Q: What does PBEsol on HSE06 geometries give for an O vacancy (charge +2; 1.7 Å into the amorphous SiO2 from the SiO2/Hf0.5Zr0.5O2 interface nearest the channel's lower face; nearest its centre are O at 2.4 Å, Si at 2.5 Å and O at 2.6 Å) in a stack of (001) silicon with Hf₀.₅Zr₀.₅O₂ over an interlayer of SiO₂ (remark: atoms' shifts narrowly missed their lab check; one small model of the interface)?
A: The change in O 1s binding energy on introducing the defect (initial-state model, 2-atom average at 2.8 Å from the defect centre) is 0.27 eV, the Si 2p ΔBE due to the defect (initial state, single atom, r = 2.9 Å from the defect centre) is 0.17 eV, the O 1s ΔBE due to the defect (initial state, single atom, r = 3.0 Å from the defect centre) is 0.43 eV, the defect-induced O 1s BE shift without final-state effects (one atom 3.1 Å from the defect center, lower signed value of the 2 site types there) is 0.13 eV, the initial-state O 1s BE shift due to the defect for the atom with the higher of 2 distinct values 3.1 Å from its center is 0.53 eV and the O 1s ΔBE due to the defect (initial state, single atom, r = 3.2 Å from the defect centre) is 0.19 eV.

Task: estimate the r2SCAN+rVV10 result for a bilayer of WSiGeN4 (N-Ge-N-W-N-Si-N from the bottom) on WSi2N4 in AbBcBbA CaAbAaC stacking (stacking listed bottom to top, anions in uppercase, layers strained to a common in-plane lattice constant) (remark: not checked against measurements).
Answer: total energy relative to AbBcBbA BcCaCcB stacking 4.20 meV per unit cell, van der Waals gap (distance between facing atomic planes) 2.935 Å, Δφ (electrostatic potential in vacuum, above minus below) 456.6 mV, interlayer shear frequency ωS in the rigid-layer model 15.0 cm^-1, rigid-layer compressional mode frequency 28.1 cm^-1 and net number of electrons transferred per unit area from the lower layer to the upper layer 1.83 ×10¹² cm⁻²

Q: What does ωB97X-D3(BJ) give for the reactant complex of the gas-phase ligand exchange Ti(N(CH3)2)4 + SiH2Cl2 → TiH(N(CH3)2)3 + SiHCl2N(CH3)2 (singlet spin state)?
A: The titanium–nitrogen distance for the bond that the reaction cleaves is 2.23 Å, the Ti-N MBO (bond broken on reaction) is 0.38, the silicon–hydrogen distance for the bond that the reaction cleaves is 1.47 Å, the Si-H MBO (bond broken on reaction) is 0.95, the r_Ti–H (bond formed during the reaction) is 3.84 Å and the bond order (Mayer) of the Ti–H bond formed on going from reactants to products is 0.00.

Q: What does r2SCAN meta-GGA give for the Ti_Si-Va_N associate in β-silicon nitride in No. 176 (at the N site with 3 Si neighbors (average distance 1.73 Å), spin moment 0 μB in the +1 charge state and 1 μB in the 0 charge state) (remark: such values missed their lab check)?
A: The E_rel (q = +1, from the q = 0 geometry) is 0.74 eV, the Huang–Rhys factor S for relaxation in charge state +1 from the geometry of charge state 0 is 14, the effective harmonic phonon energy of the q = +1 potential energy curve in the +1/0 configuration coordinate diagram is 45 meV, the E_rel (q = 0, from the q = +1 geometry) is 0.76 eV, the Huang–Rhys factor S for relaxation in charge state 0 from the geometry of charge state +1 is 13 and the effective harmonic phonon energy of the q = 0 potential energy curve in the +1/0 configuration coordinate diagram is 47 meV.

Q: What does binary-encounter-Bethe (BEB) theory on G0W0 levels//ωB97X-D3(BJ) give for gaseous GaH2Br (name: bromodihydridogallium) (remark: not checked against measurements)?
A: The Maxwellian EII rate coefficient at kT_e = 2 eV is 2.5e-16 m³/s, the Maxwellian EII rate coefficient at kT_e = 3 eV is 2.1e-15 m³/s, the Maxwellian EII rate coefficient at kT_e = 5 eV is 1.4e-14 m³/s and the Maxwellian EII rate coefficient at kT_e = 10 eV is 6.5e-14 m³/s.

Q: What does ωB97X-D3(BJ) give for gaseous NbF5(OMe2)⁻ (doublet, anion of: (dimethyl ether)pentafluoroniobium)?
A: The Nb partial atomic charge (Hirshfeld) is 0.73 e, the lowest Hirshfeld partial charge on any F atom is -0.39 e, the most positive F net atomic charge by Hirshfeld partitioning is -0.33 e, the Hirshfeld charge of the dimethyl ether ligand is 0.06 e, the integrated spin density on the Nb atom (Hirshfeld partitioning) is 0.82 and the minimum Hirshfeld spin population on any F atom is 0.00.

Q: What does HSE06 on r2SCAN geometries give for an O atom (bonded to 1 In and 3 Zn; 3.44 Å from the defect) at interstitial H (charge -1; as a hydroxyl; nearest metals Zn at 2.4 Å, Zn at 2.4 Å, Zn at 2.7 Å, Zn at 2.7 Å and Zn at 3.0 Å) in amorphous In-Zn oxide (In:Zn = 1:5) (remark: such values missed their lab check; a learned potential made the glass; it may ionize in a larger cell; metals trap two of the electrons, and in HSE06 such forms are almost never as stable as charge +1; includes a lasting rearrangement of the glass)?
A: The C_Q (e²qQ/h) of ¹⁷O is 2.75 MHz.

Q: What does RPBE//r2SCAN+rVV10 give for the reaction O-H* + MgCp2 → O-Mg(C5H5)* + CpH (first ligand exchange) on hydroxylated monoclinic HfO2(-111), with 2.3 terminal OH, 2.3 bridging OH and 2.3 H2O per nm² (1.31 nm² cell) (remark: r2SCAN+rVV10 missed its lab check on barriers; a higher saddle may lie on the way)?
A: The transition-state energy relative to the separated reactants is 0.87 eV and the Eb,rev referenced to the adsorbed products is 1.16 eV.

Q: What does GGA-PBEsol give for the band of the symmetric Si-C stretch of CH3 bonded to Si (the higher in wavenumber of 2 such; one mode per cell) at the reacting site after the step N-H* + SiMe3(NMe2) → N-SiMe3* + HNMe2 on AlN(101̄0) with all Al on-top sites singly occupied by NH₂ and all N on-top sites by H (supercell cross-section 0.9 nm²) (remark: the product may have lower forms; less sure, as it couples to atoms that were held)?
A: The harmonic vibrational frequency is 627 cm^-1.

Task: estimate the LAK on r2SCAN geometries result for the P63mc phase of ZnO incorporating 1.2×10²¹ Mn atoms per cm³ in place of 2.78% of its Zn atoms (regularly spaced neutral dopants, constrained to the pristine r2SCAN cell, no SO coupling) (remark: not checked against measurements).
Answer: total moment μ_tot per dopant 5 Bohr magnetons, on-site magnetic moment of manganese 4.43 Bohr magnetons and spin moment on the atoms adjacent to Mn 0.24 Bohr magnetons

Task: estimate the CCSD(T)//ωB97X-D3(BJ) result for the protolytic elimination of CH₃CHCH₂ from Rh(CH₂CHCH₂)(CO)₂ + PH₃ to form Rh(PH₂)(CO)₂ in the gas phase (remark: the same calculation in ωB97M-V missed its lab check on activation energies; its basis overbinds saddles with such heavy atoms, so the barrier is probably too low).
Answer: ΔHTS (298 K, singlet, step 1 of 2, vs. separated reactants) 37.9 kJ/mol

Task: estimate the DLPNO-CCSD(T)/CBS//B3LYP-D4 plus ωB97M-V/SMD solvation result for the aq. reaction producing H₂O + Cd(OH)(OSeH)(H₂O)₂ from H₂O₂ + Cd(OH)(SeH)(H₂O)₂ (purely implicit solvation in pure water, undissociated molecules at 1 M) (remark: checked against only a few measurements).
Answer: ΔrG(25 °C) -132.8 kJ/mol

Q: What does rev-vdW-DF2 with spin-orbit coupling give for a parallel-oriented InS-on-SnSe₂ heterobilayer (GaSe-type InS), AbC-BccB (stacking listed bottom to top, anions in uppercase, layers strained to a common in-plane lattice constant) (remark: not checked against measurements)?
A: The calculated band gap Eg is 0.7 eV.

Task: estimate the LAK on r2SCAN geometries result for an In atom (bonded to 6 O; 3.25 Å from the defect) at an O vacancy (charge +2; the missing O was bonded to 2 In and 2 Zn; nearest metals Zn at 2.2 Å, Zn at 2.7 Å, In at 2.8 Å, In at 3.0 Å and Zn at 3.1 Å) in In-Zn-O in the amorphous phase (In:Zn at. ratio 1:2) (remark: such values missed their lab check, which had only other elements; a learned potential made the glass).
Answer: ¹¹⁵In quadrupole coupling C_Q (eQV_zz/h) 279 MHz

Q: What does HISS give for (V_O + N) near the interface of monolayer MoS₂ with an overlying amorphous Al₂O₃ film (z = 1.5 Å into amorphous Al₂O₃, with z = 0 at interface 1) (remark: one site in one model; shallow levels aren't counted; includes a wider rearrangement of the stack; the defect moves or rebonds away from this site; its depth differs with its charge)?
A: The stable charge q (EF at the ML MoS₂ VBM) is 2 e and the energetically favored charge state for a Fermi energy at the bottom of the conduction band of single-layer MoS₂ is 0.00 e.

Q: What does ωB97X-D3(BJ) give for the gas-phase silylation Mo((CH3)3CN)2Cl2 + Si2H6 → Mo((CH3)3CN)2(SiH3)Cl + SiH3Cl?
A: The length of the new molybdenum–silicon bond in the first reaction product is 2.51 Å, the Mayer bond order between the newly bonded Mo and Si atoms in the first product is 0.95, the Hirshfeld stockholder charge on the first product's molybdenum atom is 0.59 e, the length of the newly formed Si–Cl bond in the second product is 2.05 Å, the Mayer's bond order for the new silicon-chlorine bond in the second-listed product is 1.13 and the Hirshfeld charge at the Si center of the second product is 0.34 e.